Calculated properties

DFT-r2SCAN run on YPdAuSi₂ (I4̄m2) finished: width of hyperbolic range = 0.00 eV, mean interband ε2 from 800 to 2500 nm = 20
DFT-r2SCAN run on RbBe2B2O4(BO3) (Pmn21) finished: formation energy = -2.69 eV per atom
DFT-r2SCAN run on K2Te2O5 (P21/c) finished: nearest neighbours (Te–O) = 1.84 Å, nearest neighbours (K–O) = 2.68 Å
DFT-r2SCAN run on SrAl2Si2O8 (C2/c) finished: mean Bader basin volume (Sr) = 18.2 Å³, mean Bader basin volume (Al) = 3.5 Å³, mean Bader basin volume (Si) = 2.8 Å³, mean Bader basin volume (O) = 18.1 Å³